gallium arsenide, Hᵢ-V_As complex, net charge 0 e / r²SCAN (remark: the vacancy's electrons may be shared out unevenly) / net Bader charge of one gallium atom located 2.0 Å from the centre of the defect 0.72 e / net Bader charge of one gallium atom located 2.3 Å from the centre of the defect 0.49 e / net Bader charge of one gallium atom located 2.4 Å from the centre of the defect 0.49 e / net Bader charge of one gallium atom located 2.9 Å from the centre of the defect 0.62 e / mean QTAIM charge q(As) of 5 atoms 3.7 Å from the centre of the defect -0.66 e / mean QTAIM charge q(As) of 2 atoms 3.9 Å from the centre of the defect -0.65 e
gallium nitride, Hᵢ-Al_Ga complex, charge +1, atom: Ga with 4 N at 1.88 to 2.43 Å and 1 H at 1.92 Å, 1.9 Å from the defect / r²SCAN / ground-state Bader charge of Ga 1.55 e / Δq_Bader(Ga) relative to the pristine bulk -0.06 e
beta-Ga2O3 [C2/m], interstitial H next to interstitial O, charge -1 / r²SCAN / mean QTAIM charge q(Ga) of 2 atoms 2.7 Å from the centre of the defect 1.99 e / net Bader charge of one oxygen atom located 2.8 Å from the centre of the defect -1.30 e / net Bader charge of one oxygen atom located 2.9 Å from the centre of the defect -1.30 e / net Bader charge of one oxygen atom located 3.3 Å from the centre of the defect -1.31 e / mean QTAIM charge q(O) of 2 atoms 4.4 Å from the centre of the defect -1.30 e
amorphous InGaZnO₄ with a surface OH density of 6.9 nm⁻², surface Ga atom (bonded to 4 O, and to C of the adsorbate; 0.9 Å below the adsorbate-free surface's top heavy atom) beside intact adsorbed InCp, coverage = 0.86/nm2 / r2SCAN on r2SCAN+rVV10 geometries (remark: one small patch, and a learned potential made the glass; the surface is metastable, as it has a lower form; partly dissociated, with a bond stretched by over 18%) / ground-state Bader charge of Ga 1.82 e / final-state Bader charge of Ga, including the core-hole charge 2.11 e